First-principles data

Calculations on Sm5Ru2O12 (C2/m) with r²SCAN yield an electron effective mass me* along the a direction of 4.6 m0 and a me* along b of 17 m0.
Calculations on CsRbMnCl4 (P21/m) with r2SCAN+U+rVV10 yield a me* along b of 0.51 m0, a me* (17° from [101]) of 0.54 m0 and a me* (8° from [10−1]) of 0.63 m0.
Calculations on K3YSi2O7 (P63/mmc) with r²SCAN yield an ab-plane effective electron mass of 0.65 m0 and a c-axis electron effective mass of 0.57 m0.
With r²SCAN, we obtain for LaGeS3 (P21/c) an electron effective mass at 11° from the normal to the bc plane of 0.73 m0, a me* along b of 1.6 m0 and an effective mass of electrons at an angle of 11° to the crystallographic c axis of 8.2 m0.
Calculations on K3Pb2PaO6 (P-3m1) with r²SCAN yield an ab-plane effective electron mass of 1.0 m0.
Calculations on RbPb2BiCl8 (P2/m) with r2SCAN+rVV10 yield an electron effective mass along [101] of 0.25 m0, a me* along b of 3.6 m0 and an electron effective mass along [10−1] of 6.2 m0.
With r2SCAN+rVV10, we obtain for Hg4MnTe5 (I-4) an ab-plane effective electron mass of 0.047 m0 and a c-axis electron effective mass of 0.049 m0.
With r2SCAN+U, we obtain for CrVO4 (Pmn21) an electron effective mass me* along the a direction of 1.8 m0, a c-axis electron effective mass of 5.9 m0 and a me* along b of 8.5 m0.
Calculations on TlSnVF6 (P1) with r2SCAN+U yield a c-axis electron effective mass of 11 m0.
Calculations on TlMgPuCl6 (P-31c) with r2SCAN+rVV10 yield an ab-plane effective electron mass of 48 m0.
Calculations on C8H20N22O6 (P-1) with r2SCAN+rVV10 yield an electron mass 4° off the a-axis of 9.7 m0 and a conduction-band effective mass 6° off the ac-plane normal of 25 m0.
With r2SCAN+rVV10, we obtain for PbThF6 (P2/c) an effective mass of electrons at an angle of 5° to the crystallographic c axis of 1.2 m0, a me* along b of 1.7 m0 and an electron effective mass at 5° from the normal to the bc plane of 2.0 m0.
With r2SCAN+rVV10, we obtain for CsCrUS4 (P-1) a me* (9° from [1−10]) of 2.3 m0, a me* (10° from [110]) of 5.0 m0 and a me* (3° from c*) of 15 m0.
With r²SCAN, we obtain for AgInS2 (R-3m) an ab-plane effective electron mass of 0.25 m0 and a c-axis electron effective mass of 0.15 m0.
With r2SCAN+U, we obtain for ZnMnRuO6 (P42nm) an ab-plane effective electron mass of 4.8 m0 and a c-axis electron effective mass of 10 m0.
Calculations on YBS3 (P21/c) with r²SCAN yield a conduction-band effective mass normal to the (001) plane of 0.75 m0, an electron effective mass me* along the a direction of 1.1 m0 and a me* along b of 2.1 m0.
Calculations on Mo3SeCl7 (P3m1) with r2SCAN+U+rVV10 yield an ab-plane effective electron mass of 1.4 m0 and a c-axis electron effective mass of 24 m0.
Calculations on KPO3 (P21/c) with r²SCAN yield a me* (2° from [10−1]) of 0.58 m0 and a me* perpendicular to that axis of 0.53 m0.
Calculations on Ba(O2)2 (P21/c) with r²SCAN yield an effective mass of electrons at an angle of 35° to the crystallographic c axis of 4.6 m0, a me* along b of 8.4 m0 and an electron effective mass at 35° from the normal to the bc plane of 14 m0.
With r2SCAN+rVV10, we obtain for RaPH (R3m) an ab-plane effective electron mass of 0.53 m0 and a c-axis electron effective mass of 0.41 m0.
With r²SCAN, we obtain for La2ZnPtO6 (C2/m) a me* along b of 0.93 m0, a me* (13° from [10−1]) of 1.3 m0 and a me* (22° from [101]) of 1.7 m0.
With r²SCAN, we obtain for RbPuS4 (P4/nbm) an ab-plane effective electron mass of 2.9 m0.
With r2SCAN+rVV10, we obtain for Rb3Ti3P7S25 (P63) an ab-plane effective electron mass of 18 m0 and a c-axis electron effective mass of 2.5 m0.
With r²SCAN, we obtain for GdBiV2O8 (I-4m2) an ab-plane effective electron mass of 1.8 m0 and a c-axis electron effective mass of 1.3 m0.
With r²SCAN, we obtain for AgScSe2 (P-421m) an ab-plane effective electron mass of 2.0 m0 and a c-axis electron effective mass of 0.65 m0.
With r2SCAN+U, we obtain for Ce3CmZr4O14 (R-3m) an ab-plane effective electron mass of 0.73 m0 and a c-axis electron effective mass of 1.0 m0.
With r²SCAN, we obtain for Sr3Ca2(PO4)3F (P1) an electron effective mass at 8° from the b axis of 0.53 m0 and a me* perpendicular to that axis of 0.52 m0.
With r2SCAN+rVV10, we obtain for SnH3SBr3 (Pmc21) an electron effective mass me* along the a direction of 0.077 m0, a me* along b of 1.4 m0 and a c-axis electron effective mass of 1.4 m0.
With r2SCAN+rVV10, we obtain for ordered ZrI2.5Cl0.5 (Amm2) a me* along b of 0.63 m0, a c-axis electron effective mass of 1.4 m0 and an electron effective mass me* along the a direction of 3.2 m0.
With r²SCAN, we obtain for Ca2PtPuO6 (C2/m) an electron mass 6° off the a-axis of 10 m0, a me* along b of 11 m0 and a me* (6° from c*) of 33 m0.
Calculations on Al4GeS7 (Pmn21) with r²SCAN yield a me* along b of 0.54 m0, an electron effective mass me* along the a direction of 1.4 m0 and a c-axis electron effective mass of 1.5 m0.
Calculations on C5H6NO3P (Pna21) with r2SCAN+rVV10 yield an electron effective mass me* along the a direction of 2.3 m0, a c-axis electron effective mass of 3.3 m0 and a me* along b of 7.9 m0.